Simulation summary

[DFT-r2SCAN] amorphous oxide of Ga and Zn in the atomic ratio 1:5, Zn atom (bonded to 5 O; 3.92 Å from the defect) at an O vacancy (charge +2; the missing O was bonded to 4 Zn; nearest metals Zn at 2.1 Å, Zn at 2.4 Å, Zn at 2.6 Å, Zn at 3.0 Å and Ga at 3.2 Å) (remark: such values missed their lab check; a learned potential made the glass; includes a lasting rearrangement of the glass): quadrupole coupling C_Q of ⁶⁷Zn = -15.0 MHz, field-gradient asymmetry η = 0.88
[HSE06 on r2SCAN geometries] amorphous oxide of Ga and Zn in the atomic ratio 1:2, Zn atom (bonded to 4 O; 3.71 Å from the defect) at an O vacancy holding two H (charge 0; as two H on metals; the missing O was bonded to 4 Zn; nearest metals Zn at 1.6 Å, Zn at 1.8 Å, Zn at 2.3 Å, Zn at 2.6 Å and Zn at 3.4 Å) (remark: such values missed their lab check; a learned potential made the glass): quadrupole coupling C_Q of ⁶⁷Zn = 16.3 MHz
[LAK on r2SCAN geometries] a-InGaZnO (In:Ga:Zn = 1:3:6), Zn atom (bonded to 4 O; 3.74 Å from the defect) at interstitial H (charge +1; as a hydroxyl; nearest metals Ga at 2.4 Å, Ga at 2.5 Å, Zn at 2.8 Å, In at 3.4 Å and Zn at 3.5 Å) (remark: such values missed their lab check; a learned potential made the glass): quadrupole coupling C_Q of ⁶⁷Zn = -19.1 MHz
[LAK on r2SCAN geometries] amorphous oxide of In and Zn in the atomic ratio 1:3, Zn atom (with a share of the trapped electrons; neighbours O at 1.98, 1.98 and 2.00 Å; nearest metal In at 2.82 Å; 3.89 Å from the defect) at interstitial H (charge -1; as a hydroxyl; nearest metals Zn at 2.4 Å, Zn at 2.7 Å, Zn at 2.7 Å, In at 2.8 Å and In at 2.9 Å) (remark: such values missed their lab check; a learned potential made the glass; it may ionize in a larger cell; metals trap two of the electrons, and in HSE06 such forms are almost never as stable as charge +1; includes a lasting rearrangement of the glass): quadrupole coupling C_Q of ⁶⁷Zn = 19.2 MHz, field-gradient asymmetry η = 0.70
[DFT-r2SCAN] amorphous In-Zn oxide (In:Zn = 1:2), Zn atom (bonded to 5 O; 2.42 Å from the defect) at an O vacancy holding two H (charge +2; as one H on metal and a hydroxyl; the missing O was bonded to 2 In and 1 Zn; nearest metals Zn at 1.9 Å, In at 2.0 Å, In at 2.0 Å, In at 3.2 Å and Zn at 3.9 Å) (remark: such values missed their lab check; a learned potential made the glass): quadrupole coupling C_Q of ⁶⁷Zn = -14.9 MHz, field-gradient asymmetry η = 0.50
[r2SCAN with semicore states] a-InGaZnO (In:Ga:Zn = 1:2:1), Zn atom (bonded to 4 O at 1.94 to 2.06 Å), non-defective cell, melt-quench realization 7 (remark: such values missed their lab check; a learned potential made the glass): quadrupole coupling C_Q of ⁶⁷Zn = 17.9 MHz
[LAK on r2SCAN geometries] amorphous oxide of Ga and Zn in the atomic ratio 1:1, Zn atom (bonded to 4 O; 2.52 Å from the defect) at interstitial H (charge -1; as a hydroxyl; nearest metals Zn at 2.2 Å, Zn at 2.3 Å, Zn at 2.4 Å, Zn at 2.5 Å and Zn at 2.8 Å) (remark: such values missed their lab check; a learned potential made the glass; metals trap two of the electrons; includes a lasting rearrangement of the glass; the sign means little, as η is near 1): quadrupole coupling C_Q of ⁶⁷Zn = -14.0 MHz
[LAK on r2SCAN geometries] amorphous In-Zn oxide (In:Zn = 1:5), Zn atom (bonded to 4 O; 3.64 Å from the defect) at an O vacancy holding one H (charge -1; as H on metal; the missing O was bonded to 1 In and 3 Zn; nearest metals Zn at 1.7 Å, Zn at 1.9 Å, In at 2.1 Å, Zn at 2.6 Å and Zn at 2.9 Å) (remark: such values missed their lab check; a learned potential made the glass; it may ionize in a larger cell; metals trap two of the electrons, and in HSE06 such forms are almost never as stable as charge +1): quadrupole coupling C_Q of ⁶⁷Zn = 28.2 MHz